Computed values

At the PBE level, Sn4Ge3Pb3 (Imm2) shows a formation energy of 0.16 eV per atom.